First-principles data

tetragonal ZnCu₂Cl₄ (P-42m) / AM05 / lowest optical-branch frequency at the BZ center (negative for an imaginary mode): 48.92 cm^-1